Bi1 Cu1 O8 W2 [P1̄, no. 2], Bi-on-Cu antisite defect, in the growth regime where the defect forms most readily
functional: r2SCAN with HSE06 band edges
remark: further charges may be stable
energy of defect formation with the Fermi level at the gap centre: 1.93 eV